DFT results

| compound | system | method | remark | spacing of the (q/q−1) and (q+1/q) charge transition levels, U_eff = ε(q/q−1) − ε(q+1/q), at q = +1 [eV] |
|---|---|---|---|---|
| a Ga vacancy near the interface of HfO2 on GaN(0001) | 3.5 Å into the GaN from interface 1, the Ga face, (0001), of GaN against HfO2, at a site bonded to 4 N | HSE06 | one site in one model; the defect moves or rebonds away from this site; includes a wider rearrangement of the stack; a broken-symmetry spin state; this method missed its lab check | -0.53 |